Simulation summary

AlAgZr, (100) slab, about 11 Å thick, with Pd for the outermost Ag | DFT-HSE06 | density of states within about 0.2 eV of the Fermi level: 0.527 states/eV per atom
(11-20)-oriented BiMg₂N surface (space group No. 166), 8.2 Å film | DFT-HSE06 | density of states within about 0.2 eV of the Fermi level: 0.232 states/eV per atom
MoTi₂Sb (space group No. 123) | r2SCAN+SOC | density of states within about 0.2 eV of the Fermi level: 0.751 states/eV per atom | mean Fermi velocity: 3.280 10⁵ m/s
(110)-oriented Ni₂CoFe₂Mn surface (space group No. 99), 6.9 Å film | HSEsol (remark: doubtful) | density of states within about 0.2 eV of the Fermi level: 0.321 states/eV per atom
W₈V (space group No. 139) | DFT-PBEsol | density of states within about 0.2 eV of the Fermi level: 0.426 states/eV per atom
(100)-oriented Mn₂ZrB₂ surface (space group No. 139), 10.1 Å film | DFT-HSE06 | density of states within about 0.2 eV of the Fermi level: 0.346 states/eV per atom | spin polarisation near the Fermi level: 0.54 % | largest spin moment on one atom: 3.953 μB
Ta8Rh, (110) film, about 14 Å thick | DFT-r2SCAN | density of states within about 0.2 eV of the Fermi level: 0.916 states/eV per atom
Sc3Ga, (10-10) film, about 11 Å thick, with Fe for the outermost Sc | DFT-HSE06 | density of states within about 0.2 eV of the Fermi level: 0.452 states/eV per atom | spin polarisation near the Fermi level: 6.57 % | largest spin moment on one atom: 3.162 μB
Li2MgIn (space group Fm-3m), (110) surface, 9.4 Å film | HSE12s+SOC | density of states within about 0.2 eV of the Fermi level: 0.405 states/eV per atom
PtTe5 (space group Cmmm), (100) surface, 8.2 Å film | MS-B86bl (remark: doubtful) | density of states within about 0.2 eV of the Fermi level: 0.604 states/eV per atom
(001)-oriented Rh₂MgSi surface (space group No. 63), 7.0 Å film | DFT-r2SCAN | density of states within about 0.2 eV of the Fermi level: 0.417 states/eV per atom
(111)-oriented Ag₂Pd₆B surface (space group No. 225), 13.9 Å film | DFT-r2SCAN | density of states within about 0.2 eV of the Fermi level: 0.386 states/eV per atom
(10-10)-oriented BiCa surface (space group No. 194), 4.2 Å film | DFT-PBEsol (remark: doubtful) | density of states within about 0.2 eV of the Fermi level: 0.387 states/eV per atom
(110)-oriented Zn₂AgZr surface (space group No. 225), 9.0 Å film | DFT-HSE06 | density of states within about 0.2 eV of the Fermi level: 0.390 states/eV per atom
SnFe₈ (space group No. 139) | DFT-PBEsol | density of states within about 0.2 eV of the Fermi level: 1.181 states/eV per atom | spin polarisation near the Fermi level: 17.19 % | largest spin moment on one atom: 1.528 μB
(001)-oriented Ti₃Sc surface (space group No. 59), 5.2 Å film | DFT-r2SCAN | density of states within about 0.2 eV of the Fermi level: 1.899 states/eV per atom
(0001)-oriented Al₃Cr surface (space group No. 194), 4.5 Å film | DFT-r2SCAN | density of states within about 0.2 eV of the Fermi level: 0.579 states/eV per atom | spin polarisation near the Fermi level: -38.28 % | largest spin moment on one atom: 3.588 μB
(110)-oriented NiCoZr₂Sb₂ surface (space group No. 122), 8.5 Å film | DFT-PBEsol | density of states within about 0.2 eV of the Fermi level: 0.552 states/eV per atom
Ca2Ir2InSn3 (space group Cm) | DFT-PBEsol | density of states within about 0.2 eV of the Fermi level: 0.402 states/eV per atom | shear modulus (Hill average): 41.86 GPa | Young's modulus (Hill average): 108.0 GPa | Poisson's ratio (Hill average): 0.290 | longitudinal speed of sound in a polycrystal: 3.984 km/s | transverse speed of sound in a polycrystal: 2.167 km/s
(100)-oriented IrLaGeN surface (space group No. 129), 12.1 Å film | DFT-r2SCAN | density of states within about 0.2 eV of the Fermi level: 0.269 states/eV per atom
(100)-oriented NiHf₃Ge₂ surface (space group No. 62), 10.6 Å film | vdW-DF3-opt2 | density of states within about 0.2 eV of the Fermi level: 0.686 states/eV per atom
(110)-oriented Bi₂Sr₃O surface (space group No. 63), 11.3 Å film | DFT-r2SCAN (remark: doubtful: the k-mesh, or the interpolation on it, may be too coarse) | density of states within about 0.2 eV of the Fermi level: 0.138 states/eV per atom
Nb₂Se₃ (space group No. 156), ultrathin sheet, 2 layers | optB88-vdW | density of states within about 0.2 eV of the Fermi level: 0.497 states/eV per atom
(11-20)-oriented Co₂Fe surface (space group No. 164), 7.9 Å film | DFT-PBEsol | density of states within about 0.2 eV of the Fermi level: 1.075 states/eV per atom | spin polarisation near the Fermi level: -70.71 % | largest spin moment on one atom: 2.887 μB